Calculated properties

- ZnN6 (C2, #5), neutral N vacancy defect (site 6 of 8), Zn-rich environment, 42 atoms per supercell: SevenNet-l3i5 (machine-learned potential) formation energy -0.94 eV
- MoAs (molybdenum monoarsenide) (P3m1, #156), neutral Mo self-interstitial, As-rich environment, 36 atoms per supercell: r2SCAN+D3(BJ) formation energy 7.11 eV
- ordered In0.5Al0.5P0.25As0.75 (P3m1, #156), neutral As-on-In antisite (site 2 of 2), 32-atom supercell, elemental reference states: DFT-PBEsol formation energy 1.41 eV
- MgSn2O3 (Pmmn, #59), neutral Mg vacancy defect, 24-atom supercell, elemental reference states: HSE06+D3(BJ) (remark: doubtful: it includes the strain energy of another functional's geometry) formation energy 5.27 eV